DFT results

Within PBE0-D3(BJ)/SMD//B3LYP-D4, the wet-etch step in which aqueous HF2⁻ breaks the Nb-O bond of the Nb2O5 cluster model NbO(OH)2-ONbO(OH)2 (3 further explicit waters, etchant at 1 mol/L, a path on which the metal first binds the new group) (remark: this method missed its lab check; includes the metal's uptake of water; the metal may hold too few waters; forms with a further bridge, which can be much lower, were left out) is found to have a complexation free energy at 25 °C (reactant complex minus separated reactants) of -3.3 kJ/mol, a relative Gibbs energy of intermediate 1 (bond intact, new group other than H2O on the metal center, 25 °C, separated reactants = 0) of -39.6 kJ/mol, a Gibbs free energy of TS2 (Nb–F bond formation) relative to the separated reactants at 25 °C of -18.3 kJ/mol, a Gibbs free energy of the second intermediate (bond intact, new non-water ligand on the metal) relative to the separated reactants at 25 °C of -62.5 kJ/mol, a ΔG(TS3, H transfer) vs. separated reactants at 25 °C of -30.6 kJ/mol and a G_rel of intermediate 3 (bond intact, new non-H2O ligand on metal, zero at separated reactants, 25 °C) of -43.6 kJ/mol.
the aqueous cleavage of the Si-O bond of Si(NHSiH3)(OSiH3)(OH)-OSiH3 (a cluster model of silicon oxynitride) by H3PO4 (3 further explicit waters, etchant at 1 mol/L, associative path) was studied in r²SCAN-D4/SMD//B3LYP-D4 (remark: this method missed its lab check), where its complexation free energy at 25 °C (reactant complex minus separated reactants) equals 26.1 kJ/mol, its Gibbs free energy at 25 °C of adduct intermediate Int1 referenced to the infinitely separated reactants equals -0.4 kJ/mol, its second-intermediate free energy referenced to the free reactants (adduct, 25 °C) equals 52.6 kJ/mol, its Gibbs free energy of TS3 (Si-O bond cleavage) relative to the separated reactants at 25 °C equals 61.9 kJ/mol and its relative Gibbs energy of the post-reaction complex (25 °C, separated reactants as zero) equals 20.2 kJ/mol.
Within ωB97M-V/C-PCM//B3LYP-D4, aqueous Ge-Sn scission with F⁻ as the etching species (GeF3-SnH3 cluster for GeSn) (3 further explicit waters, etchant at 1 mol/L, associative path) (remark: this method missed its lab check) is found to have a complexation free energy at 25 °C (reactant complex minus separated reactants) of 44.4 kJ/mol, a Gibbs free energy at 25 °C of adduct intermediate Int1 referenced to the infinitely separated reactants of -18.8 kJ/mol, a Gibbs free energy of TS2 (Ge–O bond formation) relative to the separated reactants at 25 °C of -12.6 kJ/mol, a second-intermediate free energy referenced to the free reactants (adduct, 25 °C) of -13.7 kJ/mol, a Gibbs free energy of TS3 (Ge-Sn bond cleavage) relative to the separated reactants at 25 °C of 84.2 kJ/mol and a Gibbs free energy of intermediate 3 (bond cleaved, new group on the central atom) relative to the separated reactants at 25 °C of 73.9 kJ/mol.
Within PBE0-D3(BJ)/SMD//B3LYP-D4, Ge-O bond breaking by HCl(aq) in a cluster model of germanium (GeH(GeH3)2-OH) (3 further explicit waters, etchant at 1 mol/L, its parts already together, associative path) (remark: this method missed its lab check) is found to have a complexation free energy at 25 °C (reactant complex minus separated reactants) of 4.3 kJ/mol, a ΔG_TS1 vs. isolated reactants (Ge–Cl bond making plus 2 H transfers, T = 25 °C) of 22.1 kJ/mol, a G(adduct intermediate) − G(separated reactants) at 25 °C of -2.3 kJ/mol and a relative Gibbs energy of the post-reaction complex (25 °C, separated reactants as zero) of -5.1 kJ/mol.
Within r²SCAN-D4/SMD//B3LYP-D4, the Zr–N bond-breaking step in wet etching of surface-oxidized zirconium nitride by aqueous HF with H3O⁺ (Zr(OH)3-NHZr(OH)3 cluster) (3 further explicit waters, etchant at 1 mol/L, its parts already together, a path on which the metal first binds the new group) (remark: this method missed its lab check; includes the metal's uptake of water; the metal may hold too few waters; forms with a further bridge, which can be much lower, were left out) is found to have a complexation free energy at 25 °C (reactant complex minus separated reactants) of -165.9 kJ/mol, a free energy of the Zr–F bond-forming transition state TS1 relative to the isolated reactants at 25 °C of -154.2 kJ/mol, a free energy at 25 °C of the intermediate with the bond unbroken and a new non-aqua ligand on the metal centre, relative to the isolated reactants of -209.3 kJ/mol and a relative Gibbs energy of the post-reaction complex (25 °C, separated reactants as zero) of -271.1 kJ/mol.
Within r²SCAN-D4/SMD//B3LYP-D4, Ge–Ge bond oxidation in Ge(GeH3)(OH)2-GeH3 (a germanium cluster model) by HOCl in aqueous solution (3 further explicit waters, etchant at 1 mol/L, multistep oxidation) (remark: this method missed its lab check) is found to have a complexation free energy at 25 °C (reactant complex minus separated reactants) of 8.9 kJ/mol, a ΔG_TS1 vs. isolated reactants (Ge–O bond making plus 3 H transfers, T = 25 °C) of 55.3 kJ/mol, a G(adduct intermediate) − G(separated reactants) at 25 °C of 20.6 kJ/mol, a Gibbs energy of the second transition state relative to the separated reactants (Ge-O forms, Ge-Ge breaks and O-Cl breaks, 25 °C) of 52.6 kJ/mol and a relative Gibbs energy of the post-reaction complex (25 °C, separated reactants as zero) of -304.0 kJ/mol.
Within ωB97M-V/SMD//B3LYP-D4, the aqueous cleavage of the Ti-O bond of TiF3-OTi(OH)3 (a cluster model of TiO2) by HF (3 further explicit waters, etchant at 1 mol/L, a path on which the metal first binds the new group) (remark: this method missed its lab check; includes the metal's uptake of water; the metal may hold too few waters; forms with a further bridge, which can be much lower, were left out) is found to have a complexation free energy at 25 °C (reactant complex minus separated reactants) of -16.1 kJ/mol, a ΔG_TS1 vs. isolated reactants (Ti–F bond making plus 2 H transfers, T = 25 °C) of 7.4 kJ/mol, a free energy at 25 °C of the intermediate with the bond unbroken and a new non-aqua ligand on the metal centre, relative to the isolated reactants of -58.4 kJ/mol and a relative Gibbs energy of the post-reaction complex (25 °C, separated reactants as zero) of -45.6 kJ/mol.
Within LC-ωPBE-D3(BJ)/SMD//B3LYP-D4, the aqueous cleavage of the Si-H bond of Si(AsH2)(SiH3)(OH)-H (a cluster model of silicon with arsenic) by OH⁻ (3 further explicit waters, etchant at 1 mol/L, associative path) (remark: this method missed its lab check) is found to have a complexation free energy at 25 °C (reactant complex minus separated reactants) of -9.7 kJ/mol, a free energy of the Si–O bond-forming transition state TS1 relative to the isolated reactants at 25 °C of 43.0 kJ/mol, a Gibbs free energy at 25 °C of adduct intermediate Int1 referenced to the infinitely separated reactants of 4.5 kJ/mol, a ΔG_TS2 relative to the free reactants (Si-H breaking, T = 25 °C) of 51.9 kJ/mol, a ΔG(separated reactants → Int2) at 25 °C, with the bond cleaved and a new substituent on the central atom of 26.7 kJ/mol and a relative Gibbs energy of the post-reaction complex (25 °C, separated reactants as zero) of -82.2 kJ/mol.
Si-N scission by HF (aqueous, H-rich nitride or polysilazane cluster model SiH3-NHSiH3) (3 further explicit waters, etchant at 1 mol/L, associative path) was studied in DLPNO-CCSD(T)/CBS//B3LYP-D4 plus ωB97M-V/SMD solvation (remark: this method missed its lab check), where its complexation free energy at 25 °C (reactant complex minus separated reactants) equals 32.8 kJ/mol, its free energy of the Si–F bond-forming transition state TS1 relative to the isolated reactants at 25 °C equals 64.0 kJ/mol, its G(adduct intermediate) − G(separated reactants) at 25 °C equals -15.5 kJ/mol, its ΔG_TS2 relative to the free reactants (Si-N breaking, T = 25 °C) equals -3.2 kJ/mol and its relative Gibbs energy of the post-reaction complex (25 °C, separated reactants as zero) equals -11.2 kJ/mol.
the splitting of the silicon–oxygen bond in Si(OH)F2-OH by the joint action of HF and the H3O⁺ cation in water (3 further explicit waters, etchant at 1 mol/L, its parts already together, associative path) was studied in r²SCAN-D4/SMD//B3LYP-D4 (remark: this method missed its lab check), where its complexation free energy at 25 °C (reactant complex minus separated reactants) equals 24.2 kJ/mol, its free energy of the Si–F bond-forming transition state TS1 relative to the isolated reactants at 25 °C equals 42.7 kJ/mol, its Gibbs free energy at 25 °C of adduct intermediate Int1 referenced to the infinitely separated reactants equals 15.1 kJ/mol, its G_rel of the 2nd TS (H transfer, 25 °C, reference: reactants at infinite separation) equals 14.1 kJ/mol, its second-intermediate free energy referenced to the free reactants (adduct, 25 °C) equals 8.9 kJ/mol and its Gibbs free energy of TS3 (Si-O bond cleavage) relative to the separated reactants at 25 °C equals 25.9 kJ/mol.
the aqueous cleavage of the Si-Si bond of Si(SiH3)2(OH)-SiH3 (a cluster model of silicon) by OH⁻ with N(CH3)4⁺ (3 further explicit waters, etchant at 1 mol/L, its parts already together, associative path) was studied in r²SCAN-D4/SMD//B3LYP-D4 (remark: this method missed its lab check), where its complexation free energy at 25 °C (reactant complex minus separated reactants) equals -25.7 kJ/mol, its free energy of the Si–O bond-forming transition state TS1 relative to the isolated reactants at 25 °C equals 28.5 kJ/mol, its Gibbs free energy at 25 °C of adduct intermediate Int1 referenced to the infinitely separated reactants equals 5.1 kJ/mol, its Gibbs free energy of TS2 (Si–Si bond cleavage) relative to the separated reactants at 25 °C equals 24.1 kJ/mol, its ΔG(separated reactants → Int2) at 25 °C, with the bond cleaved and a new substituent on the central atom equals -4.2 kJ/mol and its ΔG(TS3, H transfer) vs. separated reactants at 25 °C equals -11.6 kJ/mol.
the aqueous cleavage of the Si-C bond of Si(OH)3-CH=CH2 (a cluster model of a low-k film, as made or after a plasma) by OH⁻ (3 further explicit waters, etchant at 1 mol/L, associative path) was studied in DLPNO-CCSD(T)/CBS//B3LYP-D4 plus ωB97M-V/SMD solvation (remark: this method missed its lab check), where its complexation free energy at 25 °C (reactant complex minus separated reactants) equals -7.9 kJ/mol, its free energy of the Si–O bond-forming transition state TS1 relative to the isolated reactants at 25 °C equals 51.0 kJ/mol, its G(adduct intermediate) − G(separated reactants) at 25 °C equals 26.8 kJ/mol, its free energy of the second transition state (Si–C bond breaking and hydrogen transfer) relative to the isolated reactants at 25 °C equals 103.5 kJ/mol and its relative Gibbs energy of the post-reaction complex (25 °C, separated reactants as zero) equals -100.9 kJ/mol.
Within ωB97M-V/SMD//B3LYP-D4, the reaction of NH2OH, via its O atom, with the WO3 cluster model WO2(OH)-OWO2OH that breaks the W–O bond in aqueous solution (3 further explicit waters, etchant at 1 mol/L, a path on which the metal first binds the new group) (remark: this method missed its lab check; includes the metal's uptake of water; the metal may hold too few waters; forms with a further bridge, which can be much lower, were left out) is found to have a complexation free energy at 25 °C (reactant complex minus separated reactants) of -39.0 kJ/mol, a ΔG‡(TS1) vs. separated reactants (W–O formation + H transfer, 25 °C) of -24.6 kJ/mol, a relative Gibbs energy of intermediate 1 (bond intact, new group other than H2O on the metal center, 25 °C, separated reactants = 0) of -57.6 kJ/mol, a G_rel of the 2nd TS (H transfer, 25 °C, reference: reactants at infinite separation) of -5.4 kJ/mol, a Gibbs free energy of the second intermediate (bond intact, new non-water ligand on the metal) relative to the separated reactants at 25 °C of -29.7 kJ/mol and a relative Gibbs energy of the post-reaction complex (25 °C, separated reactants as zero) of 14.9 kJ/mol.
Within LC-ωPBE-D3(BJ)/SMD//B3LYP-D4, the aqueous-phase germanium–silicon bond oxidation of Ge(OSiH3)3-SiH3 (a model cluster for SiGe covered by its native oxide) with peracetic acid as the oxidizer (3 further explicit waters, etchant at 1 mol/L, multistep oxidation) (remark: this method missed its lab check) is found to have a complexation free energy at 25 °C (reactant complex minus separated reactants) of 18.8 kJ/mol, a ΔG for forming the first intermediate from the separated reactants at 25 °C, prior to bond cleavage of 37.3 kJ/mol, a ΔG(separated reactants → TS2) for Ge–Si bond cleavage with transfer of hydrogen at 25 °C of 41.5 kJ/mol, a G_IM2 − ΣG(isolated reactants) at 25 °C (bond-cleaved intermediate with the vacated site unoccupied) of 18.7 kJ/mol, a Gibbs energy of the third transition state relative to the separated reactants (2 Ge-O bonds form and O-O breaks, 25 °C) of 89.9 kJ/mol and a relative Gibbs energy of the post-reaction complex (25 °C, separated reactants as zero) of -417.2 kJ/mol.
Within ωB97M-V/C-PCM//B3LYP-D4, the aqueous cleavage of the Zr-N bond of ZrF3-NHZr(OH)3 (a cluster model of the oxidised surface of a nitride of Zr) by HF (3 further explicit waters, etchant at 1 mol/L, a path on which the metal first binds the new group) (remark: this method missed its lab check; includes the metal's uptake of water; the metal may hold too few waters; forms with a further bridge, which can be much lower, were left out) is found to have a complexation free energy at 25 °C (reactant complex minus separated reactants) of -175.2 kJ/mol, a free energy of the Zr–F bond-forming transition state TS1 relative to the isolated reactants at 25 °C of -153.9 kJ/mol, a free energy at 25 °C of the intermediate with the bond unbroken and a new non-aqua ligand on the metal centre, relative to the isolated reactants of -257.4 kJ/mol, a ΔG_TS2 relative to the free reactants (Zr-N breaking, T = 25 °C) of -188.0 kJ/mol and a relative Gibbs energy of the post-reaction complex (25 °C, separated reactants as zero) of -279.0 kJ/mol.
Within r²SCAN-D4/SMD//B3LYP-D4, the reaction in which aqueous H2O2 oxidizes the silicon–silicon bond of the Si(GeH3)2(OH)-SiH3 cluster model for SiGe (3 further explicit waters, etchant at 1 mol/L, multistep oxidation) (remark: this method missed its lab check) is found to have a complexation free energy at 25 °C (reactant complex minus separated reactants) of 17.5 kJ/mol, a G(adduct intermediate) − G(separated reactants) at 25 °C of 61.6 kJ/mol, a ΔG(25 °C) for separated reactants → TS2 (Si–Si and O–O cleavage with Si–O formation and H transfer) of 63.8 kJ/mol and a relative Gibbs energy of the post-reaction complex (25 °C, separated reactants as zero) of -492.1 kJ/mol.
Within ωB97M-V/C-PCM//B3LYP-D4, the aqueous cleavage of the Si-H bond of SiH2(SiH3)-H (a cluster model of silicon) by water (3 further explicit waters, in pure water, direct path with no adduct) (remark: this method missed its lab check) is found to have a complexation free energy at 25 °C (reactant complex minus separated reactants) of 26.0 kJ/mol, a Gibbs energy of activation Δ‡G from separated reactants (silicon–oxygen bond formation, silicon–hydrogen bond cleavage and 4 hydrogen transfers, T = 25 °C) of 139.1 kJ/mol and a relative Gibbs energy of the post-reaction complex (25 °C, separated reactants as zero) of -31.8 kJ/mol.
the breaking of the germanium-germanium bond in GeF3-GeH3 (a molecular model of germanium) by liquid water (3 further explicit waters, in pure water, associative path) was studied in ωB97M-V/SMD//B3LYP-D4 (remark: this method missed its lab check), where its complexation free energy at 25 °C (reactant complex minus separated reactants) equals 26.1 kJ/mol, its Gibbs free energy at 25 °C of adduct intermediate Int1 referenced to the infinitely separated reactants equals 10.2 kJ/mol, its second-intermediate free energy referenced to the free reactants (adduct, 25 °C) equals 29.0 kJ/mol, its Gibbs energy of the third transition state relative to the separated reactants (Ge-Ge breaks and 2 H transfers, 25 °C) equals 189.7 kJ/mol and its relative Gibbs energy of the post-reaction complex (25 °C, separated reactants as zero) equals 22.5 kJ/mol.
Zr–O bond cleavage in ZrF3-OZr(OH)3 (a cluster model of ZrO2) by H2O2 in aqueous solution with the reagent's O–O bond left intact (3 further explicit waters, etchant at 1 mol/L, a path on which the metal first binds the new group) was studied in ωB97M-V/SMD//B3LYP-D4 (remark: this method missed its lab check; includes the metal's uptake of water; the metal may hold too few waters; forms with a further bridge, which can be much lower, were left out), where its complexation free energy at 25 °C (reactant complex minus separated reactants) equals -63.0 kJ/mol, its free energy of the Zr–O bond-forming transition state TS1 relative to the isolated reactants at 25 °C equals -33.7 kJ/mol, its relative Gibbs energy of intermediate 1 (bond intact, new group other than H2O on the metal center, 25 °C, separated reactants = 0) equals -63.0 kJ/mol, its G_rel of the 2nd TS (H transfer, 25 °C, reference: reactants at infinite separation) equals -62.6 kJ/mol, its Gibbs free energy of the second intermediate (bond intact, new non-water ligand on the metal) relative to the separated reactants at 25 °C equals -99.9 kJ/mol and its G_rel of intermediate 3 (bond intact, new non-H2O ligand on metal, zero at separated reactants, 25 °C) equals -102.1 kJ/mol.
the aqueous cleavage of the Ge-H bond of GeH(SiH3)(OH)-H (a cluster model of SiGe) by water (3 further explicit waters, in pure water, direct path with no adduct) was studied in ωB97M-V/SMD//B3LYP-D4 (remark: this method missed its lab check), where its complexation free energy at 25 °C (reactant complex minus separated reactants) equals 17.7 kJ/mol, its Gibbs energy of activation Δ‡G from separated reactants (germanium–oxygen bond formation, germanium–hydrogen bond cleavage and 3 hydrogen transfers, T = 25 °C) equals 161.7 kJ/mol and its relative Gibbs energy of the post-reaction complex (25 °C, separated reactants as zero) equals -3.0 kJ/mol.
Within r²SCAN-D4/SMD//B3LYP-D4, the reaction of HF2⁻ with GeH(GeH3)2-H (a germanium cluster model) in water that breaks the Ge–H bond (3 further explicit waters, etchant at 1 mol/L, direct path with no adduct) (remark: this method missed its lab check) is found to have a complexation free energy at 25 °C (reactant complex minus separated reactants) of 27.2 kJ/mol, a free energy change at 25 °C from the separate reactants to the transition state for Ge-F bond making, Ge-H bond breaking and H transfer of 121.2 kJ/mol and a relative Gibbs energy of the post-reaction complex (25 °C, separated reactants as zero) of 20.9 kJ/mol.
Within r²SCAN-D4/SMD//B3LYP-D4, wet-chemical Si-Si bond oxidation by aqueous peracetic acid in a Si(OH)2F-SiH3 cluster representing silicon (3 further explicit waters, etchant at 1 mol/L, multistep oxidation) (remark: this method missed its lab check) is found to have a complexation free energy at 25 °C (reactant complex minus separated reactants) of 9.9 kJ/mol, a ΔG_TS1 vs. isolated reactants (Si–O bond making plus 2 H transfers, T = 25 °C) of 36.1 kJ/mol, a G(adduct intermediate) − G(separated reactants) at 25 °C of 30.1 kJ/mol, a ΔG(25 °C) for separated reactants → TS2 (Si–Si and O–O cleavage with Si–O formation and H transfer) of 18.1 kJ/mol and a relative Gibbs energy of the post-reaction complex (25 °C, separated reactants as zero) of -530.0 kJ/mol.
Within PBE0-D3(BJ)/SMD//B3LYP-D4, the aqueous cleavage of the Si-N bond of Si(OH)2-NH in the ring Si(OH)2NH(SiH2NH) (a cluster model of silicon nitride) by H3PO4 (3 further explicit waters, etchant at 1 mol/L, associative path) (remark: this method missed its lab check) is found to have a complexation free energy at 25 °C (reactant complex minus separated reactants) of -4.9 kJ/mol, a G(adduct intermediate) − G(separated reactants) at 25 °C of -53.1 kJ/mol, a ΔG_TS2 relative to the free reactants (Si-N breaking, T = 25 °C) of -49.7 kJ/mol and a relative Gibbs energy of the post-reaction complex (25 °C, separated reactants as zero) of -121.0 kJ/mol.
the aqueous cleavage of the Si-Si bond of SiH2(SiH3)-SiH3 (a cluster model of silicon) by HF with HCl (3 further explicit waters, etchant at 1 mol/L, its parts already together, direct path with no adduct) was studied in ωB97M-V/C-PCM//B3LYP-D4 (remark: this method missed its lab check; a structure keeps a stray imaginary mode), where its complexation free energy at 25 °C (reactant complex minus separated reactants) equals 36.7 kJ/mol.